Computed values

[r2SCAN+rVV10] initially bare β-Si3N4(10-10), after replacing 2 N by 3 O at 3.0 places per nm², 1.32 nm² cell (remark: a rebuilt layer, which a real surface needn't reach; from a provisional projection; this coverage is unstable against its neighbours, or a lower structure was missed): mean ICOHP of the intact Si–N back bonds before modification, for surface Si bonded to 1 O of the added atoms = -7.66 eV, mean ICOHP of the intact Si–N back bonds after modification, for surface Si bonded to 1 added O = -8.03 eV
[HSE06 on r2SCAN geometries] amorphous In-Ga oxide (In:Ga = 1:1), O atom (bonded to 3 In and 1 Ga at 1.91 to 2.25 Å), defect-free, quenched sample 1 (remark: such values missed their lab check; a learned potential made the glass): nuclear quadrupole coupling constant C_Q of ¹⁷O = 3.08 MHz
[harmonic transition-state theory on r2SCAN+rVV10//rev-vdW-DF2] reaction cyclo[C(CH2CH3)(Si)CHCHCHCH]* → (EtCp)* + Si* on Ni-terminated δ-Ni2Si(100) (axes b < a < c) (remark: the same calculation in rev-vdW-DF2 missed its lab check on barriers): log₁₀ of the forward rate constant kf (s⁻¹) at 200 °C = 4.8, log₁₀ of the forward rate constant kf (s⁻¹) at 300 °C = 6.4, log₁₀ of the forward rate constant kf (s⁻¹) at 400 °C = 7.4
[LAK on r2SCAN geometries] amorphous Ga-Zn oxide (Ga:Zn = 1:1), Ga atom (neighbours O at 1.83, 1.83, 1.90 and 1.90 Å; nearest metal Zn at 3.07 Å; 7.18 Å from the defect) at an O vacancy holding one H (charge 0; as H on metal; the missing O was bonded to 1 Ga and 3 Zn; nearest metals Zn at 2.0 Å, Zn at 2.0 Å, Ga at 2.0 Å, Zn at 2.1 Å and Zn at 3.6 Å) (remark: not checked against measurements; a learned potential made the glass; the isotropic part lacks core polarization; this form is never the stable one in HSE06): A_iso(⁶⁹Ga) = 88.0 MHz, smallest-magnitude principal value of the ⁶⁹Ga hyperfine tensor = 83.0 MHz, ⁶⁹Ga hyperfine principal value (intermediate in magnitude) = 84.0 MHz, ⁶⁹Ga HFC tensor principal value of greatest magnitude = 96.0 MHz
[r2SCAN with HSE06 band edges + a polaron self-interaction correction] B-Nb2O5 (C2/c), interstitial Si (remark: a lower state may be missing; the host's gap is unsure): (3+/4+) level relative to the valence band maximum = 3.17 eV, (3+/4+) level's depth below the conduction band minimum = 0.89 eV
[PBEsol] rock salt Al0.83Sc0.17N with compensating vacancies on 4.17% of the cation sites and compensating vacancies on 4.17% of the N sites, stress-free, one quasi-random Al38Sc8N46 cell: cell parameter a = 4.140 Å
[PBEsol] polar orthorhombic (Pca21) HfO2 with Mg on 3.12% of the cation sites and compensating vacancies on 1.56% of the O sites, (111) film at -2% biaxial strain, one quasi-random Hf31MgO63 cell, uniform polarization reversal through the tetragonal structure (remark: the same calculation in r2SCAN+rVV10 missed its lab check; real films switch at far lower fields): Ec,int from the path's maximum slope, forward direction = 13.9 MV/cm, homogeneous-switching coercive field from the path's steepest slope, backward = 10.9 MV/cm
[HSE06 on r2SCAN geometries] amorphous InGaZnO4 (cooled at 270 K/ps), O atom (bonded to 2 In, 1 Ga and 1 Zn; 3.39 Å from the defect) at interstitial H (charge -1; as a hydroxyl; nearest metals Zn at 2.4 Å, Ga at 2.4 Å, Ga at 2.5 Å, In at 2.7 Å and Zn at 2.7 Å) (remark: such values missed their lab check; a learned potential made the glass; the structure isn't a minimum in HSE06; it may ionize in a larger cell; metals trap two of the electrons, and in HSE06 such forms are almost never as stable as charge +1): nuclear quadrupole coupling constant C_Q of ¹⁷O = -2.77 MHz
[B2GP-PLYP-D3(BJ)//ωB97X-D3(BJ)] reaction IrO₂Br(g) + e⁻ → IrOBr(g) + O⁻(g) (remark: not checked against measurements): reaction threshold energy from thermochemistry at 0 K = 3.84 eV
[LAK on r2SCAN geometries] amorphous oxide of In and Ga in the atomic ratio 1:2, O atom (neighbours Ga at 1.86 Å (which has 5 O), In at 2.04 Å (5 O), In at 2.14 Å (6 O); H at 2.26 Å; 2.26 Å from the defect) at interstitial H (charge -1; as H on metal; nearest metals Ga at 1.5 Å, Ga at 2.1 Å, In at 2.8 Å, Ga at 2.8 Å and In at 2.9 Å) (remark: such values missed their lab check; a learned potential made the glass; usually not the lowest form at this charge): nuclear quadrupole coupling constant C_Q of ¹⁷O = 5.61 MHz, electric field gradient asymmetry parameter = 0.50
[r2SCAN] polar orthorhombic (Pca21) Hf0.5Zr0.5O2 with Mg on 3.12% of the cation sites and compensating vacancies on 1.56% of the O sites, (111) film at -3% biaxial strain, one quasi-random Zr16Hf15MgO63 cell, uniform polarization reversal with oxygen crossing the cation planes, through Pbcm (remark: not checked against measurements): barrier height for polarization switching = 133.1 meV per formula unit, energy of the switched state relative to the initial state, with the dopant sites unchanged = 2.1 meV per formula unit, spontaneous polarisation along c, taken as half the switched charge = 67.5 μC/cm2
[r2SCAN+rVV10] polar Pca2₁ ZrO₂ containing Er on 12.5% of cation sites together with compensating O-site vacancies on 3.12% of O sites, stress-free, one quasi-random Zr28Er4O62 cell, single domain, axis 1 the long one and 3 along the polarization as counted from fluorite (remark: not checked against measurements; a more distorted form of the stress-free polar phase is lower): d33 = -2.0 pm/V, d31 = 1.0 pm/V, d32 = -3.3 pm/V, d15 = 0.4 pm/V, d24 = 10.8 pm/V, d33,f (clamped film, along c) = -2.81 pm/V
[r2SCAN] O vacancy with 2 added H near the a-SiO₂/a-InGaZnO₄ interface (model 2), 1.3 Å into the amorphous InGaZnO4 from interface 2 (remark: one site in one model; a lower structure may be missing; the passivant doesn't stay bonded at the defect; an unsure charge correction; not checked against measurements): Eb (positive = bound) vs. 2 isolated interstitial H atoms 5.0 Å into a-InGaZnO₄, EF at the VBM of a-InGaZnO₄ = -0.08 eV, binding energy relative to 2 separated H interstitials 5.0 Å deep in amorphous InGaZnO₄ (positive for binding), with the Fermi level at the a-InGaZnO₄ midgap = -0.08 eV
[HISS] regular In–O bond near the interface between amorphous InGaZnO₄ and amorphous Al₂O₃ on top of it, 3.3 Å into the amorphous InGaZnO4 from interface 2, total charge 0, reaction: In-O + HF → In-F + H-O (remark: one path at one site in one model; not checked against measurements): EFS − E(site⁰) − E(HF, gas) = -0.71 eV
[HSE06 on r2SCAN geometries] amorphous In-Ga-Zn oxide (In:Ga:Zn = 2:1:1), O vacancy (charge +1; the missing O was bonded to 3 In and 1 Zn; nearest metals In at 2.0 Å, Zn at 2.1 Å, In at 2.3 Å, In at 2.3 Å and In at 3.7 Å) (remark: not checked against measurements; a learned potential made the glass; it may ionize in a larger cell; this form is never the stable one in HSE06): overall ESR hyperfine broadening from In, Ga and H nuclei (standard deviation σ) = 173.2 mT, rms width of the whole ESR spectrum from In, Ga and H hyperfine coupling with the dominant nucleus omitted = 87.6 mT, spin delocalization (participation ratio, fraction of the ~170-atom cell) = 0.099
[LC-ωPBE-D3(BJ)/SMD//B3LYP-D4] the aqueous cleavage of the Si-N bond of Si(NH2)(OH)2-N(SiH3)2 (a cluster model of silicon nitride) by water, 3 further explicit waters, in pure water, associative path (remark: this method missed its lab check; in ωB97M-V/SMD it lies below a neighboring minimum, so is no barrier from that side): G(TS2) − G(separated reactants) for H transfer at 25 °C = 52.5 kJ/mol, TS3 free energy vs. free reactants (H transfer with Si-N bond rupture, 25 °C) = 51.4 kJ/mol
[scalar-relativistic r2SCAN] Mg–Mn pair (neutral atoms, isolated), lowest electronic state found, spin-unrestricted: net number of unpaired electrons at 0.15 Å = 1, net number of unpaired electrons at 0.2 Å = 1, net number of unpaired electrons at 0.25 Å = 1, net number of unpaired electrons at 0.3 Å = 1, net number of unpaired electrons at 0.35 Å = 1, net number of unpaired electrons at 0.4 Å = 1
[transition-state theory on rev-vdW-DF2//r2SCAN+rVV10] clean molybdenum (110) surface, reaction Mo(PhEt)2 → C16H19Mo* + H* (by C-H scission; Mo(PhEt)2 = bis(ethylbenzene)molybdenum) at a full inhibitor layer of acetylacetone (enol) (bound by Hacac → C5H7O2* + ½ H2; 3.3 per nm²), 1.54 nm² cell, gas at 10 Pa (remark: not checked against measurements; assumes that the H is carried off; with estimated vibrations): log10(r_net / s⁻¹) per site at 150 °C, competing reactions neglected = -20.0, log10(r_net / s⁻¹) per site at 250 °C, competing reactions neglected = -16.6, log10(r_net / s⁻¹) per site at 350 °C, competing reactions neglected = -14.3
[r2SCAN on r2SCAN+rVV10 geometries] SiO₂(101) (α-cristobalite, single SiOH: 4.9 nm⁻²), Zr atom (in C6H20HfN3O3Zr; bonded to 2 O and 3 N) of the adsorbed product of the step Hf-O-H* + Zr(NMe2)4 → Hf-O-Zr(NMe2)3* + HNMe2 (earlier: HfCl4 binds at O-H and loses Cl as HCl, then H2O replaces the grafted group's Cl with OH, releasing HCl (three times)), coverage 0.61 per nm² (remark: the product may have lower forms): Q_Bader of Zr (ground state) = 2.42 e, QTAIM charge of Zr in the presence of the core hole, including the hole's charge = 2.37 e, Bader electron gain ΔN of the adsorbate in response to core ionization (overestimates the transferred charge) = 0.11
[PBE0-D3(BJ)] gas-phase reaction RuCp(dmpd) → RuCp + dmpd, dmpd: 2,4-dimethylpentadienyl (remark: not checked against measurements): ΔH_diss(298 K) of the bond = 496.5 kJ/mol, ΔrS(298 K, 1 bar) = 221 J/(mol K)
[HSE06 on r2SCAN geometries] amorphous Ga-Zn oxide (Ga:Zn = 1:2), Zn atom (bonded to 4 O; 3.14 Å from the defect) at an O vacancy (charge +2; the missing O was bonded to 1 Ga and 3 Zn; nearest metals Ga at 2.1 Å, Zn at 2.2 Å, Zn at 2.4 Å, Zn at 3.1 Å and Zn at 3.1 Å) (remark: such values missed their lab check; a learned potential made the glass; the sign means little, as η is near 1): ⁶⁷Zn quadrupolar coupling constant C_Q = -21.2 MHz
[r2SCAN ΔSCF on r2SCAN+rVV10 geometries] AlN(10-10) slab with each top Al terminated by a single NH₂ and each top N by a single H, Br atom (in AlBr2; bonded to Al; accepting 3 H bonds from N; one of 2 alike) of the adsorbed product of the step N-H* + AlBr3 → N-AlBr2* + HBr, coverage 1.08 per nm² (remark: not checked against measurements; the product may have lower forms): ΔEB(Br 3d5/2) relative to Al-bonded Br in AlBr₃ gas = -3.19 eV, initial-state term of ΔEB(Br 3d5/2) relative to Br attached to Al in AlBr₃ gas = -1.98 eV, core-hole screening part of the Br 3d5/2 CLS relative to Br bonded to Al in an isolated AlBr₃ molecule = -1.21 eV
[r2SCAN ΔSCF on HSE06 geometries] Si₄O₅N₂ on (001)-oriented Si, Si atom (bonded to 3 Si at 2.35 to 2.51 Å; 1.9 Å from the defect's centre; 5.8 Å into the Si from the interface) at a Si vacancy (charge 0; 5.1 Å into the Si from the interface) in a stack (remark: atoms' shifts narrowly missed their lab check; one small model of the interface; the frozen core made Si's shifts 12% too large in test molecules): Si 2p binding energy shift with respect to the same atom without the defect = 0.28 eV
[ωB97X-D3(BJ)] the gas-phase reaction Al(CH3CH(CH3)O)(CH3)2 + Si(OCH3)(OSiH3)3 → Al(CH3CH(CH3)O)(CH3O)(CH3) + Si(CH3)(OSiH3)3, second reactant: a molecular model of a methoxy group; surface modeled: silica: reacting Al-C bond length in reactant 1 = 1.95 Å, MBO(Al–C) for the reacting bond in the first reactant = 1.08, net charge on the Al atom in reactant 1 by Hirshfeld partitioning = 0.61 e, Si–O bond length (reacting bond, second reactant) = 1.62 Å, BO_Mayer(Si–O) of the reacting bond in reactant 2 = 1.24, Hirshfeld stockholder charge on the Si atom where the second reactant reacts = 0.6 e
[PBEsol (partly with r2SCAN force constants) + T-matrix and Boltzmann transport] zinc-blende indium(III) phosphide, gadolinium dopant on an indium site, neutral, 1e20 defects/cm³ (remark: the same calculation in r2SCAN missed its lab check): mode-averaged phonon-defect scattering rate at 0.5 THz with only the interatomic force constants (IFCs) perturbed = 0.20 ns⁻¹, mode-averaged phonon-defect scattering rate at 1 THz with only the interatomic force constants (IFCs) perturbed = 6.4 ns⁻¹, mode-averaged phonon-defect scattering rate at 1.5 THz with only the interatomic force constants (IFCs) perturbed = 81 ns⁻¹, mode-averaged phonon-defect scattering rate at 2 THz with only the interatomic force constants (IFCs) perturbed = 38 ns⁻¹, mode-averaged phonon-defect scattering rate at 3 THz with only the interatomic force constants (IFCs) perturbed = 1.5 ns⁻¹
[RPBE on r2SCAN+rVV10 geometries] a shorted capacitor of wurtzite AlN (0001) between C-ended TiC(111) electrodes, 8 cation planes thick, rock-salt TiC strained to fit the film, abrupt single-domain model (remark: not checked against measurements): out-of-plane electric field Ez inside the film (negative if antiparallel to P) = 14.2 MV/cm
[HSE06] β-carborundum, interstitial argon (remark: the carriers may be the host's own; a lower state may be missing; this method missed its lab check on levels): ZPL (h⁺ capture at q = +1) = 1.44 eV, reorganisation energy λ for hole capture by a centre of charge +1 = 0.29 eV, mean phonon energy ħω for hole capture at q = +1 = 90 meV, lower limit of the Huang-Rhys parameter for hole capture at q = +1 = 3.3, classical hole capture barrier (q = +1) = 1.11 eV, luminescence peak if a centre of charge +1 captures a hole radiatively = 1.14 eV
[RPBE//r2SCAN+rVV10] bare TiN(100) slab, full inhibitor layer of pivalic acid (bound by tBuCOOH → C5H9O2* + ½ H2), 1.78 nm² cell, 3.9 molecules per nm² (remark: r2SCAN+rVV10 missed its lab check on layers' densities and losses; its electronic state is in doubt): layer-averaged reaction energy per molecule = -0.51 eV, ΔE_rxn for re-adsorbing the most weakly bound molecule = 2.33 eV
[RPBE//rev-vdW-DF2] reaction Ru(dmbd)(CO)* → Ru(CO)* + dmbd* on Ru(10-11), dmbd: 2,3-dimethylbutadiene (remark: this method puts whole depositions too far uphill): reaction energy with each species adsorbed separately = -0.09 eV
[r2SCAN-D4//ωB97X-D3(BJ)] the gas-phase dissociative electron attachment e⁻ + NbO2(OH) → NbO2⁻ + OH (remark: not checked against measurements): reaction threshold energy from thermochemistry at 0 K = 3.18 eV
[r2SCAN] an O vacancy in amorphous Ga-Zn oxide (Ga:Zn = 2:1), 168-atom sample no. 3, Fermi level at the conduction band minimum, against ½O2 (remark: a learned potential made the glass; not checked against measurements): formation plus migration energy for long-range diffusion, from the lowest-energy site, charge state +2 = 4.60 eV
[r2SCAN+rVV10] wurtzite AlN doped with 8.33% In on the cation sites, (0001) film at -1% biaxial strain, one quasi-random Al44In4N48 cell: mean net Bader charge of Al = 2.50 e, mean net Bader charge of In = 1.55 e, mean net Bader charge of N = -2.42 e